Task: estimate the PET-OMAD-S (machine-learned potential) result for Si2VMo2N5 [No. 160] (ε_[0001] = +0.75%, uniaxial).
Answer: energy relative to the unstrained cell 0.660 meV/atom and uniaxial stress, positive in tension 3.307 GPa